First-principles data

IrPtSi$_2$ (P2$_1$/m, no. 11), Ga replacing Si (GaSi) (6-fold site), 6.25% Ga; DFT (PBE); length of lattice vector a: 5.493 angstrom; b: 3.557 angstrom; cell length c: 6.141 angstrom; mean dopant-site bond length (CN = 6): 2.577 angstrom; relative change in volume per atom: 0.492 %
Mo$_6$NiRu (Pm-3, no. 200), Pt replacing Ni (PtNi), 1 in 4; DFT (PBEsol); length of lattice vector a: 4.896 angstrom; mean dopant-site bond length (CN = 12): 2.790 angstrom; relative change in volume per atom: 0.892 %
rock salt yttrium monoarsenide, Si replacing As (SiAs), 1 in 16; DFT (r2SCAN); length of lattice vector a: 5.826 angstrom; mean dopant-site bond length (CN = 6): 2.903 angstrom; relative change in volume per atom: 0.042 %
ordered Si$_{0.5}$Ge$_{0.5}$ (P-6m2, no. 187); DFT (PBEsol); length of lattice vector a: 3.922 angstrom; cell length c: 12.86 angstrom
NbN (I41md); DFT (PBE); length of lattice vector a: 2.910 angstrom; cell length c: 10.33 angstrom; ρ$_{calc}$: 8.116 g/cm3; mean NN distance: 2.224 angstrom; smallest interatomic separation: 2.224 angstrom; vs measured: NbN (hexagonal): density = 8.43 g/cm³
HfSnO4 (Pmn21), Bi substituting for Sn, 1 in 4; DFT (PBE); length of lattice vector a: 3.262 angstrom; b: 9.811 angstrom; cell length c: 4.896 angstrom; mean dopant-site bond length (CN = 6): 2.224 angstrom; relative change in volume per atom: 3.127 %
CdLi$_3$ (Fm-3m, no. 225); DFT (PBEsol); length of lattice vector a: 6.572 angstrom; ρ$_{calc}$: 3.117 g/cm3; mean NN distance: 2.846 angstrom; smallest interatomic separation: 2.846 angstrom
vanadium(III) nitride (P6$_3$mc, no. 186); DFT (PBEsol); length of lattice vector a: 2.968 angstrom; cell length c: 5.448 angstrom; ρ$_{calc}$: 5.191 g/cm3; mean NN distance: 1.850 angstrom; smallest interatomic separation: 1.850 angstrom; vs measured: VN (cubic, Fm-3m): density = 6.04 g/cm³
magnesium germanium diphosphide (I-42d, no. 122), Ga replacing Mg (GaMg), 1 in 8; DFT (PBE); length of lattice vector a: 5.789 angstrom; cell length c: 10.71 angstrom; mean dopant-site bond length (CN = 4): 2.429 angstrom; relative change in volume per atom: -0.513 %
ordered Cd$_{0.5}$Zn$_{0.5}$Se$_{0.5}$Te$_{0.5}$ (R3m, no. 160); DFT-LDA; length of lattice vector a: 4.218 angstrom; cell length c: 21.05 angstrom; ρ$_{calc}$: 5.905 g/cm3; mean NN distance: 2.554 angstrom; smallest interatomic separation: 2.522 angstrom
Si7C2Ge5 (R3m), Bi substituting for Ge (site 4 of 5), 1 in 15; DFT (PBE); length of lattice vector a: 3.756 angstrom; cell length c: 65.06 angstrom; mean dopant-site bond length (CN = 4): 2.615 angstrom; relative change in volume per atom: 1.666 %
ordered Ta$_{0.5}$Nb$_{0.5}$As$_{0.5}$P$_{0.5}$ (Imm2, no. 44), Sn replacing As (SnAs), 20% Sn; DFT (PBEsol); length of lattice vector a: 3.351 angstrom; b: 3.460 angstrom; cell length c: 11.47 angstrom; mean dopant-site bond length (CN = 6): 2.699 angstrom; relative change in volume per atom: 2.068 %
ordered Sn$_{0.25}$Ge$_{0.75}$O$_2$ (P2, no. 3); DFT (r2SCAN); length of lattice vector a: 4.434 angstrom; b: 5.432 angstrom; cell length c: 4.903 angstrom
ordered Ga$_{0.5}$Al$_{0.5}$P$_{0.5}$Sb$_{0.5}$ (P3m1, no. 156); DFT (PBEsol); length of lattice vector a: 4.088 angstrom; cell length c: 6.776 angstrom
KCu4S3 (P4/mmm), Se substituting for S (8-fold site), 1 in 12; DFT (PBEsol); length of lattice vector a: 3.809 angstrom; cell length c: 9.228 angstrom; mean dopant-site bond length (CN = 8): 2.516 angstrom; relative change in volume per atom: 1.011 %
TiIrO4 (Cmmm), N substituting for O (next to 2 Ir and 1 Ti), 6.25% N; DFT (r2SCAN); length of lattice vector a: 6.434 angstrom; b: 6.493 angstrom; cell length c: 3.058 angstrom; mean dopant-site bond length (CN = 3): 1.959 angstrom; relative change in volume per atom: 0.446 %